GFN1-xTB (tight binding) predicts that Ga3Al2P3As2 (Imm2) has a θD^el of 357.9 K.
hybrid DFT (HSE06) gives tetragonal Nb2C (P4_2/mnm, #136) a density of states N(E) averaged over approximately EF ± 0.2 eV of 0.399 states/eV per atom.
hybrid DFT (HSE06) predicts that cubic Ba2SrSc (F-43m, #216) (remark: without LO-TO splitting) has a highest Γ-point phonon frequency of 109 1/cm.
DFT (PBEsol) gives SrCaO2 (P4/mmm) a formation energy per atom of -2.90 eV per atom.
DFT (PBEsol) gives orthorhombic SrCaCdAsSb (Cmc2_1, #36) (-2% uniaxial deformation along [100]) a minimum optical phonon frequency ω_min at the Γ point (imaginary modes negative) of 49.85 1/cm.
B3LYP gives rhombohedral In3Al2P2As3 (R3m, #160) a calculated lowest direct band-gap energy E_dir of 1.214 eV, a shear modulus (VRH average) of 36.56 GPa, a VRH-averaged elastic modulus E of 91.39 GPa, an elastic tensor component C11 of 114.8 GPa, an elastic tensor component C12 of 36.05 GPa and an elastic tensor component C13 of 29.62 GPa.
rMS-RPBEl gives PdCuMg2 (P4/mmm) a calculated band gap of 0.00 eV.
HISS gives tetragonal Lu2GaAl2N5 (I-4m2, #119) a calculated lowest direct band-gap energy E_dir of 3.658 eV.
DD-RSH-CAM gives In2Te5(I) (Cc) a calculated band gap of 1.28 eV.
SevenNet-0 (machine-learned potential) gives trigonal PbRuTeO6 (P312, #149) (remark: without LO-TO splitting) a highest Γ-point phonon frequency of 559 1/cm.
N12 predicts that trigonal La2Rh (P-3m1, #164) has a product of resistivity and electron mean free path in the ab plane of 13.27 10⁻¹⁶ Ω m² and a ρλ along the c-axis of 14.13 10⁻¹⁶ Ω m².
DFT (PBEsol) gives orthorhombic La2Al2O2Se3S (Pmc2_1, #26) an electron effective mass m* of 0.65 mₑ.
DFT (PBEsol) gives Sb4Te4Se3S (P1) an avg. distance from S to its 3 NNs of 2.676 angstrom.
DFT (PBEsol) gives Ba2CN2BrI (Cm) (remark: without LO-TO splitting) a highest Γ-point phonon frequency of 1982 1/cm.
revTPSS gives SnCuGe (F-43m) an atomic volume of 18.7 Å³ per atom.
DFT (r2SCAN) gives monoclinic Be2Zn2TeSe3 (Pm, #6) ((100) biaxial strain, ε = +2%) a minimum optical phonon frequency ω_min at the Γ point (imaginary modes negative) of 56.46 1/cm, a direction-averaged optical dielectric constant of 6.315 and an isotropically averaged refractive index n(λ → ∞) of 2.513.
DFT (r2SCAN) gives SnSiC (P-3m1) (+1.5% uniaxial strain along [1-100]) (remark: without LO-TO splitting) a highest Γ-point phonon frequency of 821 1/cm.
hybrid DFT (HSE06) predicts that tetragonal MgAg2GeSe4 (I-4, #82) (+0.8% uniaxial deformation along [100]) (remark: without LO-TO splitting) has a highest Γ-point phonon frequency of 278 1/cm.
DFT (r2SCAN) gives 6H-ZnS (under 1.5 GPa pressure) a total (electronic + ionic) dielectric constant of 8.3. Experimentally, ZnS (phase not stated) at ambient pressure has a static permittivity of 8.6 (at 94 GHz).
PET-OMAD-S (machine-learned potential) predicts that tetragonal SrCuZnGa2 (I-4m2, #119) has a shear modulus (VRH average) of 27.03 GPa, a VRH-averaged elastic modulus E of 70.52 GPa, an elastic tensor component C11 of 121.5 GPa, an elastic tensor component C12 of 13.16 GPa, an elastic tensor component C13 of 44.17 GPa and an elastic tensor component C33 of 95.21 GPa.
hybrid DFT (HSE06) gives monoclinic BaW2O6 (C2/m, #12) a minimum optical phonon frequency ω_min at the Γ point (imaginary modes negative) of 82.15 1/cm.
HSEsol gives Mg2Ti2Au2AgZn (P-4m2) a density of states N(E) averaged over approximately EF ± 0.2 eV of 0.290 states/eV per atom.
rMS-RPBEl gives SrTa2S4O2 (C2) a hole effective mass (harmonic mean over directions) of 1.291 mₑ.
r2SCAN+D3(BJ)-ATM gives RbIF6 (R-3) a minimum optical phonon frequency ω_min at the Γ point (imaginary modes negative) of -87.02 1/cm, a direction-averaged optical dielectric constant of 2.386, an isotropically averaged refractive index n(λ → ∞) of 1.545 and a birefringence n∥ − n⊥ relative to the optic axis of 0.028.